Within r2SCAN+rVV10, the (0001) Sc2O surface (R-3m, #166) is found to have an E_vac − EF of 4.01 eV.

Within DFT-r2SCAN, the (110) LaCo2Ga5 surface (Immm, #71) is found to have an E_vac − EF of 3.50 eV.

The (111) surface of Zr8C2O (C2/m) was studied in DFT-r2SCAN, where its E_vac − EF equals 3.25 eV.

the (10-13) CaAcIn surface (P63/mmc, #194) was studied in DFT-r2SCAN, where its E_vac − EF equals 2.97 eV.

the (112) LiCu4Au3 surface (P4/mmm, #123) was studied in DFT-r2SCAN, where its E_vac − EF equals 4.60 eV.

the (001) Pt5SnP surface (P4/mmm, #123) was studied in DFT-r2SCAN, where its E_vac − EF equals 5.67 eV.

the (100) ZrTa3C4 surface (I4/mmm, #139) was studied in DFT-r2SCAN, where its E_vac − EF equals 3.32 eV.

Within DFT-r2SCAN, the (10-12) Ti3Mn2Rh surface (P-3m1, #164) is found to have an E_vac − EF of 4.42 eV.

the (105) YRh2Si2 surface (I4/mmm, #139) was studied in DFT-r2SCAN, where its E_vac − EF equals 3.92 eV.

The (20-21) surface of BaPt3In2 (P6/mmm) was studied in DFT-r2SCAN, where its E_vac − EF equals 3.47 eV.

Within r2SCAN+rVV10, the (001) GaPb2Sb surface (I-42d, #122) is found to have an E_vac − EF of 3.80 eV.

the (150) Rh2ZnB surface (Cmcm, #63) was studied in DFT-r2SCAN, where its E_vac − EF equals 4.67 eV.

the (111) Y2GeAs surface (Cmcm, #63) was studied in r2SCAN+rVV10, where its E_vac − EF equals 3.64 eV.

the (10-12) Li4Ag4In surface (P-3m1, #164) was studied in DFT-r2SCAN, where its E_vac − EF equals 3.62 eV.

the (100) NaCdGe surface (P21/c, #14) was studied in DFT-r2SCAN, where its E_vac − EF equals 3.32 eV.

Within DFT-r2SCAN, the (10-13) surface of NdPdSb (P63/mmc) is found to have an E_vac − EF of 3.05 eV.

Within DFT-r2SCAN, the (110) MgPd surface (P4/mmm, #123) is found to have an E_vac − EF of 4.02 eV.

the (103) EuNi2Sb2 surface (I4/mmm, #139) was studied in r2SCAN+rVV10, where its E_vac − EF equals 4.13 eV.

Within DFT-PBEsol, the (100) Hf2TiSi2 surface (P4/mbm, #127) is found to have an E_vac − EF of 3.89 eV.

the (211) MgNiAl4 surface (Pmma, #51) (without spin polarization) was studied in DFT-r2SCAN, where its E_vac − EF equals 4.19 eV.

the (101) Sc12Ni5Al surface (Immm, #71) (without spin polarization) was studied in DFT-r2SCAN, where its E_vac − EF equals 3.78 eV.

Within DFT-r2SCAN, the (110) PrRh2Zn4 surface (P42/mnm, #136) is found to have an E_vac − EF of 4.20 eV.

the (001) arsenopyrite iron arsenic sulfide surface (without spin polarization) was studied in DFT-r2SCAN, where its E_vac − EF equals 5.01 eV.

Within DFT-r2SCAN, the (0001) Li2CuZn2 surface (R-3m, #166) is found to have an E_vac − EF of 2.58 eV.